DFT results

* a-InGaZnO4, O atom (bonded to 3 In and 1 Zn; 3.51 Å from the defect) at interstitial H (charge -1; as a hydroxyl; nearest metals In at 2.6 Å, Zn at 2.6 Å, Ga at 2.7 Å, In at 2.7 Å and In at 2.7 Å): HSE06 on r2SCAN geometries (remark: such values missed their lab check; a learned potential made the glass; metals trap two of the electrons, and in HSE06 such forms are almost never as stable as charge +1) ¹⁷O quadrupolar coupling constant C_Q -2.79 MHz
* polar orthorhombic (Pca21) ZrO2 with Zn on 3.12% of the cation sites and compensating vacancies on 1.56% of the O sites, stress-free, one quasi-random Zr31ZnO63 cell, lowest unconstrained path found for polarization reversal in 32 formula units: r2SCAN meta-GGA (remark: not checked against measurements) ferroelectric switching barrier 24.9 meV per formula unit
* amorphous Si3N4 with 4.3×10¹⁴ cm⁻² NH2 and 4.3×10¹⁴ cm⁻² NH, reaction Ru(tmm)(CO)3 → Ru(tmm)(CO)2* + CO (Ru(tmm)(CO)3 = tricarbonyl(trimethylenemethane)ruthenium) at a full inhibitor layer of methanesulfonic acid (bound by MeSO3H + NH2* → CH3SO3* + NH3; 3.4 per nm²), A = 1.16 nm², P = 10 Pa: transition-state theory on ωB97M-V//r2SCAN+rVV10 (remark: not checked against measurements; from a constrained structure, not a true saddle; its edge-sharing tetrahedra may be unusually reactive; one patch of a glass that a learned potential made; the slab has a lower form; with estimated vibrations) log10[k(250 °C)/s⁻¹] for the adsorbed precursor state reacting -22.1
* reaction Ru(Me-amd)2(CO)2(g) → Ru(s) + 2 C2H4(g) + 4 HCN(g) + 2 CO(g) + 3 H2(g), Me-amd: N,N'-dimethylacetamidinate: ωB97M(2) with measured sublimation enthalpies (remark: the same calculation in ωB97M-V missed its lab check) ΔH_r at 298 K 7.55 eV
* wurtzite ZnO with Cd on 8.33% of the cation sites, stress-free, one quasi-random Zn44Cd4O48 cell: r2SCAN+rVV10 (remark: not checked against measurements) electromechanical coupling factor kt² 9.3 %
* monoclinic HfO2 in P21/c, F on O's site next to a vacancy of O, on the O site with 3 Hf neighbours at a mean 2.08 Å and the O site with 3 Hf neighbours at a mean 2.08 Å, net spin 1 μB at charge +2 and 0 μB at charge +1, in a metastable form at charge +1: HISS (remark: the pair isn't bound at some charges; the host also self-traps holes; such values missed their lab check) vertical photoluminescence energy for hole capture at charge +1 3.39 eV, E_opt (vertical), hole photoionization to the valence band from charge +2 5.65 eV
* gaseous AlMe(OSiMe3), name: methyl(trimethylsiloxo)aluminium: binary-encounter-Bethe (BEB) theory on Hartree-Fock orbitals with an ωB97M-V threshold (remark: not checked against measurements) total electron ionization cross section at 50 eV 18.2 Å², total electron ionization cross section at 70 eV 19.1 Å², total electron ionization cross section at 100 eV 18.4 Å², total electron ionization cross section at 200 eV 14.4 Å², total electron ionization cross section at 500 eV 8.32 Å², total electron ionization cross section at 1000 eV 5.01 Å²
* the reaction CH3C(CH3)NH* → CH3C(CH3)N* + H* on Mo(111): rev-vdW-DF2 (remark: this method missed its lab check) activation energy from the adsorbed reactant 0.98 eV, transition-state energy relative to the gas-phase reactant -1.11 eV
* SrTiO3 (perovskite, 4 f.u. cell, 1 Al in place of Ti, 1 F in place of O), most stable configuration found, fully relaxed, P4 symmetry, pseudocubic a ≤ b ≤ c: r2SCAN+rVV10 (remark: this method missed its lab check; the cell is polar, so this may be a frozen ferroelectric's response; omits the quantum motion that keeps real SrTiO3 non-polar) soft-mode frequency along the a axis 108 1/cm, soft-mode frequency ω_s in the b direction 108 1/cm, soft-mode frequency (E ∥ c) 81 1/cm, soft-mode fraction of the ionic dielectric constant along a 0.46, relative weight of the soft mode in the phonon part of the permittivity (E ∥ b) 0.46, soft-mode share of the c-axis lattice permittivity 0.19
* H-passivated Si(001)-(2×1) with −1.5% biaxial in-plane strain, reaction H* + H* → H2(g) (recombinative desorption) with one atom from each of two neighbouring top atoms that aren't dimerised (SiH-H and SiH-H), periodic surface cell, 2.29 nm²: ωB97M-V//r2SCAN+rVV10 (remark: r2SCAN+rVV10 missed its lab check on barriers; a lower path may exist) activation energy 2.97 eV, energy barrier of the reverse surface reaction, from adsorbed products 2.73 eV
* cation-deficient wurtzite AlN with 2.08% of cation sites vacant to compensate O on 6.25% of anion sites, (0001) film at -1% biaxial strain, Al47N45O3 cell, single domain: DFT-LDA (remark: the same calculation in r2SCAN+rVV10 missed its lab check) effective d33 of a film clamped by its substrate, along the film normal 3.75 pm/V
* wurtzite GaN, Mn_Ga-V_Ga, net spin moment: 2 μB for charge -1, 3 μB for charge -2: HISS (remark: the spin is unsure; may be a broken-symmetry spin state; such values missed their lab check) Franck–Condon energy E_FC in final charge state -1, from the ground-state geometry of initial charge state -2 0.70 eV, S_HR in charge state -1, from the geometry of charge state -2 16, effective mode energy in charge state -1, one-dimensional -1/-2 configuration coordinate 39 meV, Franck–Condon energy E_FC in final charge state -2, from the ground-state geometry of initial charge state -1 0.74 eV, S_HR in charge state -2, from the geometry of charge state -1 16, effective mode energy in charge state -2, one-dimensional -1/-2 configuration coordinate 41 meV